| compound | system | functional | remark | result |
|---|---|---|---|---|
| rutile TiO2 | hydrogen atom occupying an oxygen lattice site (H_O) | r2SCAN with HSE06 band edges + a polaron self-interaction correction | this method missed its lab check on levels | zero phonon line (hole capture at charge 0) 3.20 eV; relaxation energy (hole capture at charge 0) 0.60 eV; mean phonon energy (hole capture at charge 0) 83 meV; lower bound on the Huang Rhys factor (hole capture at charge 0) 7.2; classical barrier to nonradiative capture (hole capture at charge 0) 2.79 eV; emission width at 300 K (hole capture at charge 0) 0.55 eV |
| amorphous Si3N4 with surface densities of 4.3 NH2 and 4.3 NH per nm² | reaction Ru(tmm)(CO)3 → Ru(tmm)(CO)2* + CO (Ru(tmm)(CO)3 = tricarbonyl(trimethylenemethane)ruthenium) at a full inhibitor layer of acetylacetone (enol) (bound by Hacac + NH2* → C5H7O2* + NH3; 3.4 per nm²), less one molecule per cell,, 1.16 nm² cell, gas at 10 Pa | transition-state theory on optB88-vdW//r2SCAN+rVV10 | not checked against measurements; from a constrained structure, not a true saddle; its edge-sharing tetrahedra may be unusually reactive; one patch of a glass that a learned potential made; the slab has a lower form; with estimated vibrations | log10 of the net rate per site in s⁻¹, ignoring competing reactions (150 °C) -12.4; log10 of the net rate per site in s⁻¹, ignoring competing reactions (250 °C) -9.9; log10 of the net rate per site in s⁻¹, ignoring competing reactions (350 °C) -8.3 |